| Formula | Symmetry | Method | Remark | Computed VBM–CBM gap [eV] |
|---|---|---|---|---|
| SrSnSe2 | P21/m | r²SCAN+rVV10 | - | 0.72 |
| Rb$_{2}$Bi$_{2}$(SeO$_{3}$)$_{3}$F$_{2}$ | Cm, no. 8 | HSE | - | 4.53 |
| Tb$_{2}$Pd$_{2}$In | P4/mbm, no. 127 | r²SCAN | 4f levels left out | 0.00 |
| C$_{17}$H$_{19}$IrOS | P$\bar{1}$, no. 2 | HSE | - | 2.94 |
| Sc3AsN | Cmcm | r²SCAN | - | 0.00 |
| TiPdCuAu | I-4m2 | r²SCAN | - | 0.00 |
| InGa$_{2}$AlO$_{6}$ | C2/c, no. 15 | HSE | - | 3.84 |
| PdAs$_{2}$ | C2/c, no. 15 | HSE | - | 0.78 |
| Cs$_{2}$USb$_{2}$S$_{6}$ | C2/m, no. 12 | r²SCAN+rVV10 | - | 0.84 |
| SiCl$_{4}$ | P2$_{1}$/c, no. 14 | HSE | - | 7.09 |
| Rb$_{3}$Tm$_{2}$Cu$_{4}$Br$_{13}$ | Pn$\bar{3}$, no. 201 | HSE | 4f levels left out | 3.75 |
| Sr7Mg | Fm-3m | r²SCAN | - | 0.00 |